an O vacancy with added H near the GeO2/Ge(001) interface (in the amorphous GeO2, 0.4 Å away from interface 1) was studied in r²SCAN (remark: one site in one model; the passivant doesn't stay bonded at the defect; not checked against measurements), where its binding energy (positive if bound) relative to interstitial H 5.0 Å into the amorphous GeO2 (Fermi level at mid-gap of Ge) equals 0.45 eV and its binding energy (positive if bound) relative to interstitial H 5.0 Å into the amorphous GeO2 (Fermi level at the CBM of Ge) equals 0.55 eV.